- ZnO1−xSx (x = 0.033) in #186, random alloy: HSE06 hybrid DFT calculated energy band gap 2.47 eV